Simulation summary

Compound, Space group, Case, Method, Remark, Result
Ge5C, P3m1, -, WC, -, D(E) averaged from about 0.2 eV below to about 0.2 eV above E_F 0.091 states/eV per atom
Sc4SnB2Se, P-6m2, -, MACE-MPA-0 (machine-learned potential), without LO-TO splitting, top zone-centre optical mode 407 1/cm
rubidium dibromoiodate (RbIBr2), P63/mmc, -, r2SCAN, -, ε(0) 5.5
BeAg2I3Br, Cm, -, r2SCAN, -, lowest zone-center optical phonon frequency (negative if imaginary) 24.81 1/cm; average high-frequency dielectric constant 3.981; directionally averaged long-wavelength refractive index 1.995
Mg3Se2Te, Imm2, -, PBEsol, -, aggregate shear-wave velocity V_S 1.986 km/s; Debye temperature from elastic wave velocities 218.1 K
SrMgO2, P3121, -, vdW-DF3-opt1, without LO-TO splitting, top zone-centre optical mode 650 1/cm
Ge2S3Te, P3m1, on the lattice of Hf2S3Te, r2SCAN+rVV10, without LO-TO splitting, top zone-centre optical mode 340 1/cm
KInO2, P-3m1, -, PBEsol, -, directionally averaged long-wavelength refractive index 1.973; signed birefringence (n_ε − n_ω) -0.149
Ni3SnN, Pm-3m, -3% isotropic strain within the (111) plane, PBEsol, -, D(E) averaged from about 0.2 eV below to about 0.2 eV above E_F 0.666 states/eV per atom; strain-induced change in total energy 11.54 meV per atom; average of the two in-plane principal stresses (tension taken as positive) -5.515 GPa
KSrRhF6, P312, +1.5% biaxial strain in the (11-20) plane, SevenNet-l3i5 (machine-learned potential), -, volume per atom 17.4 Å³/atom
Zn2GeSiSb2As2, C2, -, MACE-MPA-0 (machine-learned potential), -, heat of formation -0.06 eV atom⁻¹
RbLaAu2Br6, R3, -, HSE06, -, calculated E_g^dir 1.223 eV